Computed values

Formula; Symmetry; Functional; Volume at 300 K with vibrations by r2SCAN [Å³ per atom]
Ca3 O6 Te1; P2_1/c, no. 14; r2SCAN, at 300 K with vibrations; 13.14